With r2SCAN, we obtain for orthorhombic Cs3O4P (Pnma, No. 62) a rms displacement along one axis at 0 K (Cs) of 0.048 Å, a rms displacement along one axis at 0 K (P) of 0.047 Å and a rms displacement along one axis at 0 K (O) of 0.073 Å. Calculations on free holes in cubic AlLiSi (F-43m, No. 216) with r2SCAN + spin-orbit coupling (remark: The undoped crystal's own electrons and holes change the coefficient by 10 μV/K or more up to 10¹⁹ per cm³ at 600 K and up to 10²⁰ at 900 K, and the second set's often at heavier doping and lower temperature too. Those values hang on the gap, and on giving electrons and holes the same relaxation time. r2SCAN usually makes a gap too narrow. HSE06 gives these bands a gap of 0.47 eV) yield a highest power factor over relaxation time (300 K) of 17 ×10¹⁰ W/(m K² s), a highest power factor over relaxation time (600 K) of 44 ×10¹⁰ W/(m K² s) and a highest power factor over relaxation time (900 K) of 75 ×10¹⁰ W/(m K² s).